Calculated properties

When a (102) slab of Ge4Se9 (No. 29) is calculated with r2SCAN+rVV10, the surface energy is 0.3 J/m2.

When Nb4SiC3 (No. 194) is calculated with r²SCAN, the shear modulus is 136 GPa and the Young's modulus is 345 GPa.